First-principles data

We ran r2SCAN on C2 Mn3 N1 (P-6m2) and found that its net magnetization μ₀M with unconstrained spin directions is 0.00 T and its ΔE = E(FM) − E(lowest order, noncollinear included) is 122 meV per magnetic atom.